Calculated properties

The reaction O-[C3H9Si]* + Cu(dmap)2 → O-Cu(dmap)* + [C3H9Si]dmap (Cu(dmap)2 = bis(1-dimethylamino-2-propoxo)copper) at a full inhibitor layer of (dimethylamino)trimethylsilane (bound by SiMe3(NMe2) + H* → SiC3H9* + C2H7N; 2.8 per nm²), less one molecule per cell, on OH-terminated amorphous SiO2 (4.1 OH nm⁻²) (1.45 nm² cell) was studied in ωB97M-V//r²SCAN+rVV10 (remark: not checked against measurements; an unconfirmed saddle; one patch of a glass that a learned potential made; the slab has a lower form), where its E_TS − E(separated reactants) equals 0.64 eV and its surface reaction barrier starting from the adsorbed state equals 1.89 eV.
Within optB88-vdW//r²SCAN+rVV10, the reaction O-H* + HfCpCl3 → O-Hf(C5H5)Cl2* + HCl (HfCpCl3 = trichloro(cyclopentadienyl)hafnium) at a full inhibitor layer of acetylacetone (enol) (bound by Hacac + OH* → C5H7O2* + H2O; 3.3 per nm²) on OH-terminated amorphous HfO2 (6.7 OH nm⁻²) (1.19 nm² cell) (remark: not checked against measurements; a surface atom is drawn up, over an unknown barrier; one patch of a glass that a learned potential made) is found to have an E(separated products) − E(separated reactants) of 1.26 eV.
Within transition-state theory on optB88-vdW//r²SCAN+rVV10, H2 adsorbed on TiN(111), with a full layer of O in the places of the next N, and H on one O in three, carrying the product of O-H* + RuCpEt(CO)2 → O-RuEt(CO)2* + CpH (0.93 nm² cell, gas at 10 Pa) (remark: not checked against measurements; the precursor's own reaction is doubtful) is found to have a log10 of the equilibrium fractional coverage by the intact molecule at 250 °C, ignoring reactions of -7.4.
The reaction [CH3O3S]* + Ru(tmm)(CO)3 → [CH3O3S]Ru(tmm)(CO)2* + CO (Ru(tmm)(CO)3 = tricarbonyl(trimethylenemethane)ruthenium) at a full inhibitor layer of methanesulfonic acid (bound by MeSO3H → CH3SO3* + ½ H2; 5.4 per nm²), less one molecule per cell, on clean Cu(111) (1.48 nm² cell, gas at 10 Pa) was studied in transition-state theory on r²SCAN+rVV10 (remark: not checked against measurements; the reference layer relaxed to a lower form; with estimated vibrations), where its log10(ν / s⁻¹) of the reaction out of the adsorbed state at 250 °C equals 12.6, its log10 of the surface reaction rate constant relative to the adsorbed state, k in s⁻¹, T = 250 °C equals -4.5, its Arrhenius activation energy of the gaseous product's desorption step, 250 °C equals 0.27 eV and its log10(ν_des / s⁻¹) of the gaseous product at 250 °C equals 14.5.
MoO2Cl2 adsorbed on a full inhibitor layer of butanal (bound by butanal → C4H7O* + ½ H2; 3.8 per nm²) on clean Ru(0001) (1.57 nm² cell, gas at 10 Pa) was studied in transition-state theory on r²SCAN+rVV10 (remark: not checked against measurements; with estimated vibrations), where its log10 of the equilibrium fractional coverage by the intact molecule at 400 °C, ignoring reactions equals -2.8.
The reaction MoO2Cl2 → MoO2Cl* + Cl* at a full inhibitor layer of (dimethylamino)trimethylsilane (bound by SiMe3(NMe2) → SiC3H9* + C2H6N*; 1.2 per nm²), less one molecule per cell, on W(110)-(2×1)-O (0.5 ML, threefold hollow sites) (1.70 nm² cell) was studied in rev-vdW-DF2//r²SCAN+rVV10 (remark: not checked against measurements; from a constrained structure, not a true saddle), where its E_TS − E(separated reactants) equals -2.01 eV and its E_TS(inhibited) − E_TS(uninhibited), each at its best site equals -0.26 eV.